Simulation summary

With HSE06 (partly with r²SCAN force constants) + T-matrix and Boltzmann transport, we obtain for Fe on Zn's site in ZnInGaO4 (R3m) (ordered model, charge +1, 5 unpaired electrons, no free-carrier scattering, 1e20 defects/cm³) (remark: the same calculation in r2SCAN missed its lab check on dopants that give free carriers; leaves out scattering by the defect's spin or reorientation; the real, disordered material conducts heat much less well) a mean phonon-defect scattering rate from the mass change alone (1.5 THz) of 0.011 ns⁻¹.